Computed values

tetragonal Cu2HgSiS4 in I-42m, No. 121
functional: PET-OMAD-S (machine-learned potential)
volume: 18.7 Å³/atom

stannite-type CuMn2InSe4 in I-42m
functional: HISS
calculated widest gap near the Fermi level: 2.371 eV
calculated gap between filled and empty levels: 2.371 eV
largest spin moment on one atom: 4.569 μB

tetragonal Ag4Al(110) in I4/m, No. 87, 9.0 Å slab
functional: GGA-PBEsol
calculated band gap: 0.00 eV

cubic Cs2LuAgCl6 in Fm-3m, No. 225, neutral missing Cl atom (V_Cl), 40 atoms per supercell
functional: PBEsol+D3
net spin moment of the cell: 1 μB
largest spin moment on one atom: 0.476 μB